Q: What does WC give for hexagonal LuNi5 (#191) (under biaxial strain of -2.4% in the (11-20) plane)?
A: The calculated bandgap energy is 0.00 eV.

Q: What does PBE+D3(BJ) give for monoclinic GaSbS3 (#12)?
A: The volume is 22.8 Å^3/atom.

Q: What does DFT (LDA) give for trigonal CdHgSSe (#156)?
A: The volume is 25.9 Å^3/atom.

Q: What does PET-OMAD-S (machine-learned potential) give for orthorhombic ZrTaTi2Si4 (#65) (-1% uniaxial deformation along [100])?
A: The volume is 15.4 Å^3/atom.

Q: What does DFT (PBEsol) give for tetragonal Ti4H5 (#111) (under biaxial strain of -1.5% in the (001) plane)?
A: The volume is 8.7 Å^3/atom.

Task: estimate the DFT (PBEsol) result for monoclinic ordered Ge2.5Si0.5N4 (#6) (under biaxial strain of -1.2% in the (001) plane).
Answer: length of lattice vector a 7.877 Å, unit-cell parameter b 3.018 Å, lattice parameter c 8.022 Å, mass per unit volume 5.028 g/cc, average nearest-neighbor distance 1.799 Å and shortest N nearest-neighbour distance 1.737 Å

Task: estimate the MACE-MPA-0 (machine-learned potential) result for monoclinic CdSnGe2O7 (#5).
Answer: volume 13.4 Å^3/atom

Task: estimate the DFT (PBEsol) result for hexagonal TiN (titanium nitride) (#194).
Answer: lowest optical-branch frequency at the BZ center (negative for an imaginary mode) 247.5 cm^-1

Q: What does HSEsol give for trigonal TiMoS2Se2 (#156)?
A: The calculated bandgap energy is 0.00 eV.

Q: What does revPBE give for a sheet of WTe2 (tungsten ditelluride)?
A: The work function is 4.33 eV.

Task: estimate the DFT (r2SCAN) result for triclinic Mg2Cd2ZnHgTe6 (#1).
Answer: hole effective mass mh* harmonically averaged over directions 0.268 mₑ and energy difference ΔE with respect to the C2 arrangement having 50% dissimilar-atom pairs 0.263 meV/atom

Task: estimate the DFT (PBE) result for trigonal ScGaAlN3 (#156) (+3.6% [1-100]/[11-20] shear strain).
Answer: average nearest-neighbor distance 2.100 Å, shortest Sc nearest-neighbour distance 2.194 Å and longest center-to-vertex distance in the Sc coordination polyhedron 2.218 Å

Q: What does DFT (r2SCAN) give for CSi3 (P3m1)?
A: The length of lattice vector a is 3.416 Å, the lattice parameter c is 11.67 Å, the mass per unit volume is 2.712 g/cc, the average nearest-neighbor distance is 2.044 Å, the shortest C nearest-neighbour distance is 1.905 Å and the longest center-to-vertex distance in the C coordination polyhedron is 2.052 Å.

Q: What does DFT (PBEsol) give for monoclinic ordered In0.5Al0.5N (#8) (remark: without LO-TO splitting)?
A: The highest Γ-point phonon frequency is 753 cm^-1.

Q: What does DFT (PBEsol) give for hexagonal ScAl3C3 (#194) (-0.5% uniaxial deformation along [0001])?
A: The calculated bandgap energy is 0.00 eV.

Task: estimate the DFT (PBE) result for vacancy-ordered double perovskite Cs2SnBr6 (Fm-3m).
Answer: volume 39.4 Å^3/atom

Task: estimate the vdW-DF-cx result for a sheet of Re3Se5Te (remark: doubtful).
Answer: work function 4.05 eV

Q: What does DFT (PBEsol) give for trigonal MoPtTe4 (#164)?
A: The ΔEf is -0.17 eV atom⁻¹.

Q: What does PW91 give for trigonal Co2PdSi6 (#164)?
A: The D(E) averaged from about 0.2 eV below to about 0.2 eV above EF is 0.249 states/eV per atom.

Q: What does PET-MAD-S 1.6 (machine-learned potential) give for orthorhombic ordered Ta0.5Nb0.5N (#44)?
A: The volume is 10.8 Å^3/atom.

Task: estimate the DFT (PBE) result for tetragonal Sr2PbTiO6 (#99) (+3% [110]/[001] shear strain).
Answer: average nearest-neighbor distance 2.096 Å and shortest Sr nearest-neighbour distance 2.515 Å

Q: What does DFT (PBE) give for cubic cadmium fluoride?
A: The ΔEf is -2.22 eV atom⁻¹.
Measurements on it find a formation enthalpy of -689.7 kJ/mol (fluorite (C1), 298 K).

Task: estimate the DFT (PBE) result for monoclinic RbKBi2O4 (#5).
Answer: length of lattice vector a 8.085 Å, unit-cell parameter b 8.554 Å, lattice parameter c 6.090 Å, mass per unit volume 5.815 g/cc, average nearest-neighbor distance 2.287 Å and angle between the a and c axes of the conventional cell 124.7 °

Task: estimate the DFT (PBEsol) result for rutile ruthenium dioxide.
Answer: ΔEf -1.16 eV atom⁻¹
In experiments on it, the formation enthalpy is -305 kJ/mol, or -1.054 eV/atom.